Q: What does r²SCAN give for an In atom (bonded to 6 O; 3.88 Å from the defect) at interstitial H (charge -1; as a hydroxyl; nearest metals In at 2.6 Å, In at 2.7 Å, In at 2.8 Å, In at 2.8 Å and In at 2.9 Å) in In₂O₃ with an amorphous structure (remark: such values missed their lab check, which had only other elements; a learned potential made the glass; metals trap two of the electrons, and in HSE06 such forms are almost never as stable as charge +1; includes a lasting rearrangement of the glass)?
A: The ¹¹⁵In quadrupolar coupling constant C_Q is 100 MHz and the quadrupolar asymmetry is 0.45.

Task: estimate the r²SCAN result for an In atom (bonded to 6 O; 3.23 Å from the defect) at an O vacancy holding two H (charge +2; as one H on metal and a hydroxyl; the missing O was bonded to 3 In; nearest metals In at 2.0 Å, In at 2.1 Å, In at 2.3 Å, Zn at 3.4 Å and In at 3.6 Å) in amorphous indium-zinc oxide (5:1 In:Zn) (remark: such values missed their lab check, which had only other elements; a learned potential made the glass).
Answer: ¹¹⁵In quadrupolar coupling constant C_Q 103 MHz and quadrupolar asymmetry 0.61

Task: estimate the HSE06 on r²SCAN geometries result for an In atom (bonded to 6 O at 2.12 to 2.41 Å) in amorphous indium-zinc oxide (2:1 In:Zn) (defect-free, quenched sample 8) (remark: such values missed their lab check, which had only other elements; a learned potential made the glass; the sign means little, as η is near 1).
Answer: ¹¹⁵In quadrupolar coupling constant C_Q 146 MHz

Q: What does HSE06 on r²SCAN geometries give for an In atom (bonded to 5 O; to 4 O without the defect; 3.74 Å from the defect) at an O vacancy (charge 0; the missing O was bonded to 4 In; nearest metals In at 1.7 Å, In at 1.9 Å, In at 2.3 Å, In at 2.4 Å and Ga at 3.5 Å) in amorphous indium-gallium oxide (2:1 In:Ga) (remark: such values missed their lab check, which had only other elements; a learned potential made the glass; it may ionize in a larger cell)?
A: The ¹¹⁵In quadrupolar coupling constant C_Q is 174 MHz.

Task: estimate the r²SCAN result for an In atom (bonded to 5 O; 3.84 Å from the defect) at an O vacancy (charge +2; the missing O was bonded to 1 In and 2 Ga; nearest metals Ga at 2.1 Å, Ga at 2.2 Å, In at 2.9 Å, In at 3.3 Å and Ga at 3.4 Å) in amorphous In-Ga oxide (In:Ga = 1:2) (remark: such values missed their lab check, which had only other elements; a learned potential made the glass).
Answer: ¹¹⁵In quadrupolar coupling constant C_Q 258 MHz and quadrupolar asymmetry 0.10

Task: estimate the r²SCAN result for an In atom (bonded to 6 O at 2.09 to 2.27 Å) in non-crystalline In–Ga–Zn oxide with [In]:[Ga]:[Zn] = 1:2:1 (defect-free, quenched sample 8) (remark: such values missed their lab check, which had only other elements; a learned potential made the glass).
Answer: ¹¹⁵In quadrupolar coupling constant C_Q 142 MHz and quadrupolar asymmetry 0.74

Task: estimate the LAK on r²SCAN geometries result for an In atom (bonded to 6 O; 3.52 Å from the defect) at an O vacancy with one H 2.7 Å away (charge -1; as H on metal; the missing O was bonded to 4 In; the metals nearest to the vacant site are In at 1.9 Å, In at 2.3 Å, In at 2.6 Å, In at 2.7 Å and In at 2.8 Å) in amorphous In-Ga-Zn oxide (In:Ga:Zn = 3:1:1) (remark: such values missed their lab check, which had only other elements; a learned potential made the glass; it may ionize in a larger cell; metals trap two of the electrons, and in HSE06 such forms are almost never as stable as charge +1).
Answer: ¹¹⁵In quadrupolar coupling constant C_Q 365 MHz

Q: What does LAK on r²SCAN geometries give for an In atom (with a share of the trapped electrons; neighbours O at 2.16, 2.18, 2.23, 2.24 and 2.25 Å; nearest metal Zn at 2.92 Å; 1.94 Å from the defect) at an O vacancy with one H 3.4 Å away (charge -1; as H on metal; the missing O was bonded to 3 In and 1 Zn; the metals nearest to the vacant site are Zn at 1.6 Å, In at 1.9 Å, In at 1.9 Å, In at 2.8 Å and In at 3.4 Å) in amorphous indium-zinc oxide (1:1 In:Zn) (remark: such values missed their lab check, which had only other elements; a learned potential made the glass; it may ionize in a larger cell; metals trap two of the electrons, and in HSE06 such forms are almost never as stable as charge +1; the sign means little, as η is near 1)?
A: The ¹¹⁵In quadrupolar coupling constant C_Q is 60 MHz and the quadrupolar asymmetry is 0.98.

Task: estimate the r²SCAN result for an In atom (bonded to 5 O; 2.59 Å from the defect) at an O vacancy holding two H (charge 0; as two H on metals; the missing O was bonded to 2 In and 2 Ga; nearest metals Ga at 2.2 Å, In at 2.3 Å, In at 2.4 Å, Ga at 2.5 Å and In at 3.4 Å) in non-crystalline In–Ga–Zn oxide with [In]:[Ga]:[Zn] = 2:3:1 (remark: such values missed their lab check, which had only other elements; a learned potential made the glass).
Answer: ¹¹⁵In quadrupolar coupling constant C_Q 307 MHz and quadrupolar asymmetry 0.54

Task: estimate the HSE06 on r²SCAN geometries result for an In atom (bonded to 6 O at 2.07 to 2.53 Å) in amorphous In-Ga-Zn oxide (In:Ga:Zn = 10:1:1) (defect-free, quenched sample 7) (remark: such values missed their lab check, which had only other elements; a learned potential made the glass; the sign means little, as η is near 1).
Answer: ¹¹⁵In quadrupolar coupling constant C_Q -315 MHz

Task: estimate the HSE06 on r²SCAN geometries result for an In atom (bonded to 6 O at 2.08 to 2.50 Å) in non-crystalline In–Ga–Zn oxide with [In]:[Ga]:[Zn] = 3:2:1 (defect-free, quenched sample 6) (remark: such values missed their lab check, which had only other elements; a learned potential made the glass).
Answer: ¹¹⁵In quadrupolar coupling constant C_Q 264 MHz

Task: estimate the HSE06 on r²SCAN geometries result for an In atom (bonded to 5 O; 2.97 Å from the defect) at an O vacancy with one H 3.7 Å away (charge -1; as H on metal; the missing O was bonded to 1 In, 1 Ga and 2 Zn; the metals nearest to the vacant site are Ga at 1.2 Å, Ga at 1.7 Å, Ga at 2.8 Å, Zn at 3.0 Å and In at 3.3 Å) in amorphous InGaZnO4 (cooled at 3 K/ps) (remark: such values missed their lab check, which had only other elements; a learned potential made the glass; it may ionize in a larger cell; metals trap two of the electrons, and in HSE06 such forms are almost never as stable as charge +1).
Answer: ¹¹⁵In quadrupolar coupling constant C_Q -142 MHz

Task: estimate the r²SCAN result for an In atom (bonded to 5 O; 3.86 Å from the defect) at an O vacancy (charge 0; the missing O was bonded to 2 In and 2 Ga; nearest metals Ga at 1.5 Å, Ga at 1.7 Å, In at 2.5 Å, In at 2.7 Å and In at 3.6 Å) in amorphous indium-gallium oxide (3:1 In:Ga) (remark: such values missed their lab check, which had only other elements; a learned potential made the glass).
Answer: ¹¹⁵In quadrupolar coupling constant C_Q 234 MHz and quadrupolar asymmetry 0.51

Task: estimate the HSE06 on r²SCAN geometries result for an In atom (with a share of the trapped electrons; neighbours O at 2.14, 2.17, 2.22 and 2.37 Å; nearest metal Zn at 2.55 Å; 3.0 Å from the defect) at an O vacancy holding one H (charge -1; as H on metal; the missing O was bonded to 4 Zn; nearest metals Zn at 1.9 Å, Zn at 1.9 Å, Zn at 2.0 Å, Zn at 2.5 Å and In at 3.0 Å) in amorphous indium-zinc oxide (1:5 In:Zn) (remark: such values missed their lab check, which had only other elements; a learned potential made the glass; it may ionize in a larger cell; metals trap two of the electrons, and in HSE06 such forms are almost never as stable as charge +1).
Answer: ¹¹⁵In quadrupolar coupling constant C_Q -323 MHz and quadrupolar asymmetry 0.31

Q: What does HSE06 on r²SCAN geometries give for an In atom (bonded to 5 O; to 6 O without the defect; 3.69 Å from the defect) at an O vacancy holding two H (charge +2; as one H on metal and a hydroxyl; the missing O was bonded to 3 In; nearest metals In at 2.1 Å, In at 2.1 Å, In at 2.2 Å, In at 3.0 Å and In at 3.5 Å) in non-crystalline In–Ga–Zn oxide with [In]:[Ga]:[Zn] = 4:1:1 (remark: such values missed their lab check, which had only other elements; a learned potential made the glass; the structure isn't a minimum in HSE06; the sign means little, as η is near 1)?
A: The ¹¹⁵In quadrupolar coupling constant C_Q is -222 MHz.

Q: What does r²SCAN give for an In atom (bonded to 5 O; 3.27 Å from the defect) at an O vacancy holding two H (charge 0; as two H on metals; the missing O was bonded to 2 In and 2 Ga; nearest metals Ga at 2.2 Å, Ga at 2.2 Å, In at 2.3 Å, In at 2.8 Å and In at 3.4 Å) in amorphous indium-gallium oxide (1:1 In:Ga) (remark: such values missed their lab check, which had only other elements; a learned potential made the glass)?
A: The ¹¹⁵In quadrupolar coupling constant C_Q is -80 MHz and the quadrupolar asymmetry is 0.78.

Task: estimate the HSE06 on r²SCAN geometries result for an In atom (bonded to 6 O at 2.07 to 2.32 Å) in non-crystalline In–Ga–Zn oxide with [In]:[Ga]:[Zn] = 1:3:2 (defect-free, quenched sample 8) (remark: such values missed their lab check, which had only other elements; a learned potential made the glass).
Answer: ¹¹⁵In quadrupolar coupling constant C_Q -208 MHz

Task: estimate the HSE06 on r²SCAN geometries result for an In atom (bonded to 6 O at 2.09 to 2.40 Å) in amorphous In-Ga-Zn oxide (In:Ga:Zn = 5:1:6) (defect-free, quenched sample 7) (remark: such values missed their lab check, which had only other elements; a learned potential made the glass).
Answer: ¹¹⁵In quadrupolar coupling constant C_Q -120 MHz

Q: What does HSE06 on r²SCAN geometries give for an In atom (bonded to 5 O at 2.09 to 2.26 Å) in amorphous indium-zinc oxide (1:2 In:Zn) (defect-free, quenched sample 7) (remark: such values missed their lab check, which had only other elements; a learned potential made the glass)?
A: The ¹¹⁵In quadrupolar coupling constant C_Q is -100 MHz.